With HSE06 hybrid DFT, we obtain for BaSrMnWO6 (space group F-43m) (remark: doubtful: the cell and its end members may not have kept one structure) an energy of mixing from Ba2MnWO6 and Sr2MnWO6 in the Fm-3m structure of 4.884 meV/atom.